First-principles data

r²SCAN gives CaYPt2Ga2 (space group No. 164) an average volume per atom of 21 A^3/atom. r²SCAN gives Rh5Ir3 (space group No. 123) a bulk modulus B_0 of 317 GPa. r2SCAN+rVV10 gives Y3InS (space group No. 62) a V_zz at the In nucleus of 13.9 ×10²¹ V/m², an electric field gradient asymmetry η at the indium nucleus of 0.41, an absolute value of the nuclear quadrupole coupling constant of indium of 259 MHz, a highest NQR transition frequency for In of 42.5 MHz, a V_zz at the S nucleus of 0.81 ×10²¹ V/m² and an electric field gradient asymmetry η at the sulfur nucleus of 0.35. r²SCAN gives Mg2ZnSi2 (space group P-1) a real part of the dielectric function at 633 nm of 18 and an imaginary part of the dielectric function at 633 nm of 27.